Calculated properties

Ba2SrCaAg (P4/mmm) was studied in PET-OMat-S (machine-learned potential), where its G<sub>VRH</sub> equals 7.26 GPa, its modulus of elasticity (Hill average) equals 18.57 GPa, its elastic stiffness coefficient c<sub>11</sub> equals 29.26 GPa, its elastic stiffness coefficient c<sub>12</sub> equals 2.64 GPa, its elastic stiffness coefficient c<sub>13</sub> equals 8.87 GPa and its elastic stiffness coefficient c<sub>33</sub> equals 26.52 GPa.